Simulation summary

Mg2Pd9Sb (space group P4/mmm) by r²SCAN => formation energy -0.44 eV/atom
tetragonal ScHf2Pd2 (space group P4/mbm, #127) by r²SCAN => nearest neighbours (Hf–Pd) 2.75 Å, nearest neighbours (Sc–Pd) 3.01 Å
tetragonal LaMgIn2Al (space group I-4m2, #119) by r²SCAN => field gradient Vzz (Al) -0.52 ×10²¹ V/m², field gradient's asymmetry (Al) 0.00, quadrupole coupling size (Al) 1.83 MHz, highest NQR line (Al) 0.548 MHz
orthorhombic ErSCl (space group Pmmn, #59) by HSE06 (remark: 4f levels left out) => calculated band gap 3.86 eV